Calculated properties

PBE0 run on rhombohedral perovskite LaAlO₃, vacancy on the aluminum sublattice finished: metastable transition level ε(0/-1) measured from the VBM = 1.55 eV, metastable transition level ε(-1/-2) measured from the VBM = 1.65 eV, metastable transition level ε(-2/-3) measured from the VBM = 1.25 eV
r²SCAN run on theta-Al2O3 (C2/m), Hf on Al's site next to a vacancy of O (remark: Hf_Al–v_O(+3) is lower with its parts further apart; Hf_Al–v_O(+2) is lower with its parts further apart) finished: metastable transition level ε(+3/+2) measured from the VBM = 2.02 eV